| formula | space group | functional | result |
|---|---|---|---|
| BaMg₆Sn₆ | #71 | DFT (r2SCAN) | N(EF) 0.45 per eV per atom |
| Ta₈N | #136 | DFT (r2SCAN) | ωp 4.53 eV; RMS Fermi velocity 4.29 ×10⁵ m/s; interconnect figure of merit ρλ 10.7 ×10⁻¹⁶ Ω m²; minimum plasma frequency 3.61 eV; maximum plasma frequency 5.97 eV; product of resistivity and electron mean free path along the most favourable axis 6.29 ×10⁻¹⁶ Ω m² |
| Sc6Zn3Ga | P21/m | DFT (r2SCAN) | ΔEf -0.36 eV atom⁻¹ |
| NaCaFeF₆ | #150 | r2SCAN+U | per-atom electron population of the occupied Fe(3d) states 5.5; centroid of the occupied Fe 3d PDOS (E_VBM = 0) -4.95 eV; per-atom electron population of the occupied F(2p) states 5.7; centroid of the occupied F 2p PDOS (E_VBM = 0) -1.97 eV |
| CaNi₂Al | #194 | DFT (r2SCAN) | G-modulus 33.8 GPa; Young's modulus E 87.3 GPa; negative ratio of transverse to axial strain 0.29; crystallographic density Dx 4.25 g/cc; inverse volume compressibility 65.2 GPa; universal elastic anisotropy index 1.3 |
| Y₁₃In₂ | #2 | DFT (r2SCAN) | yttrium 4d density of states at the Fermi energy per eV per yttrium atom 0.77; indium 5s density of states at the Fermi energy per eV per indium atom 0.020; indium 5p density of states at the Fermi energy per eV per indium atom 0.31 |
| La₃CoAg | #62 | DFT (r2SCAN) | product of resistivity and electron mean free path along the least favourable axis 41.7 ×10⁻¹⁶ Ω m² |
| KAsOF4 | P21/c | DFT (r2SCAN) | stiffness coefficient c46 -4.2 GPa |